Computed values

Compound & Space group & Functional & Density ρ [g/cm³] & avg. NN distance r_NN [Å] & Unit-cell edge length a [Å] & Lattice constant b [Å] & Lattice parameter c [Å] & Lattice parameter β (conventional cell) [degrees] \\
\hline
WCr3O12 & #6 & rVV10 & 4.532 & 1.689 & 4.110 & 3.524 & 13.45 & 90.24 \\